Simulation summary

Crystal	Symmetry	System	Method	Remark	Result
SrHOI	P6_3mc, no. 186	(11-20) face, 10.5 Å film	HISS	-	VBM depth below vacuum 6.73 eV
FeSeO4	Pmn2_1, no. 31	-	r2SCAN+rVV10	not the ground state	maximum local spin moment 3.543 Bohr magnetons
Ca2HfPt4Ga3	P-4m2	neutral Hf-on-Pt antisite (site 1 of 3), 30-atom cell	r2SCAN+SOC	-	mean density of states in a window of roughly ±0.4 eV centred on EF 0.517 states/eV per atom
CaPS3	C2/m, no. 12	free-standing 2D crystal, 2 layers	HSE06+D3(BJ)	-	calculated direct band gap 3.687 eV
In4Sn4BiSb3	P-43m, no. 215	-	HSE06	doubtful	mean density of states in a window of roughly ±0.4 eV centred on EF 0.235 states/eV per atom
NbMo3S8	Cm, no. 8	free-standing 2D crystal, 2 layers	HSE06+D3(BJ)	-	mean density of states in a window of roughly ±0.2 eV centred on EF 0.193 states/eV per atom
Rh5Co	P-3m1, no. 164	-	AM05	-	net spin moment 0.32 μB/atom
Mg3Cd2HgTe6	P3m1, no. 156	neutral Cd-on-Hg antisite, 48-atom cell, from the pure elements	AM05	doubtful: it includes the strain energy of another functional's geometry	defect formation energy -0.48 eV
Mg2Cd3STe4	R3m, no. 160	(11-20) face, 8.9 Å film	TM	-	VBM depth below vacuum 5.54 eV
Mg4YCu	Cmmm, no. 65	Ca dopant on a Mg site (site 6 of 6), 1 in 32	PBEsol	-	substitution energy 0.29 eV
Cd3ZnS2Te2	P3m1	neutral Cd vacancy (site 3 of 3), 32-atom cell	r2SCAN+rVV10	doubtful	net spin magnetization integrated over the cell 0.221 Bohr magnetons; maximum local spin moment 0.052 Bohr magnetons
Mg6Ir2Ag	P-3m1, no. 164	(10-10) face, 7.9 Å film	r²SCAN	-	specific surface energy 1.39 J m⁻²
CuZnCr4S8	I-4m2, no. 119	-	HISS	-	maximum local spin moment 2.944 Bohr magnetons
cubic Laves phase NbCo2	-	La dopant on a Nb site, 1 in 8	LDA	doubtful: it includes the strain energy of another functional's geometry	substitution energy 1.39 eV
CaCu4In8	C2/m	neutral Ca-on-In antisite (10-fold site), 26-atom cell	r2SCAN+SOC	-	mean density of states in a window of roughly ±0.4 eV centred on EF 0.307 states/eV per atom
CaAl2Se4	Cccm, no. 66	Zn dopant on an Al site, 1 in 12	r2SCAN+D4	-	substitution energy 2.17 eV